At the DFT (PBE) level, low cristobalite (SiO2) shows an energy difference ΔE with respect to the C2/c phase of -1.40 meV atom⁻¹.
At the DFT (PBEsol) level, O5 P1 V1 [P4/nmm] (remark: doubtful) shows an energy difference ΔE with respect to the C2/c phase of -35.48 meV atom⁻¹.
At the DFT (r2SCAN) level, Nb2 O5 [P21/m] (remark: doubtful: it includes the strain energy of another functional's geometry) shows an energy difference ΔE with respect to the C2/c phase of 53.88 meV atom⁻¹.